Simulation summary

Task: estimate the DFT (r2SCAN) result for a Zn atom (neighbours O at 1.87, 1.91, 1.95 and 2.31 Å; nearest metal Zn at 2.59 Å; 4.52 Å from the defect) at an O vacancy holding one H (charge 0; as H on metal; the missing O was bonded to 5 Zn; nearest metals Zn at 2.0 Å, Zn at 2.2 Å, Zn at 2.2 Å, Zn at 2.4 Å and Zn at 2.5 Å) in amorphous Ga-Zn oxide (Ga:Zn = 1:5) (remark: not checked against measurements; a learned potential made the glass; it may ionize in a larger cell; the isotropic part lacks core polarization; this form is never the stable one in HSE06).
Answer: ⁶⁷Zn isotropic hf coupling 22.2 MHz, principal ⁶⁷Zn hyperfine coupling constant of smallest magnitude 21.3 MHz, intermediate-magnitude ⁶⁷Zn A-tensor principal component 21.9 MHz and ⁶⁷Zn hyperfine coupling A_zz (largest-magnitude principal value) 23.3 MHz